Computed values

- (110) Au1 Ru1 Ta1 surface in I4mm, no. 107, 4.7 Å thick film: r²SCAN surface energy 1.90 J m-2
- Sc5SiTe4 in I4/m, (100) surface, 4.5 Å film: HSE12s (remark: doubtful: it includes the strain energy of another functional's geometry) surface energy 0.80 J m-2
- (101) N2 Te1 U2 surface in I4/mmm, no. 139, 3.7 Å thick film: LDA surface energy 1.42 J m-2
- (001) Co1 Cu5 Y6 surface in Immm, no. 71, 21.6 Å thick film: HSE12 (remark: doubtful: it includes the strain energy of another functional's geometry) surface energy 1.12 J m-2
- SrAgBiSe3 in P21/m, (010) surface, 10.4 Å film: r²SCAN surface energy 0.47 J m-2
- tungsten diarsenide (WAs2) in Cmc21, no. 36, (010)-oriented surface, 5.9 Å thick film: PBEsol surface energy 1.06 J m-2
- Sc3Hf2ZrN6 in C2/m, (010) surface, 9.5 Å film: PET-OMat-S (machine-learned potential) surface energy 2.64 J m-2
- (11-20) Fe2 Mn1 Ni1 surface in P-6m2, no. 187, 4.9 Å thick film: PBEsol surface energy 3.19 J m-2
- (110) Al4 Ir2 Ni1 Ru1 surface in P4mm, no. 99, 6.3 Å thick film: PBEsol surface energy 2.26 J m-2
- (11-20) Al2 Cu3 Pd4 surface in P-3m1, no. 164, 8.4 Å thick film: HSE06 (remark: doubtful: it includes the strain energy of another functional's geometry) surface energy 1.52 J m-2
- Sc3Zn2In in P4/mmm, (110) surface, 11.7 Å film: r2SCAN+SOC surface energy 1.32 J m-2
- (001) Cu1 Te1 Y2 surface in Cmcm, no. 63, 8.7 Å thick film: r²SCAN surface energy 1.01 J m-2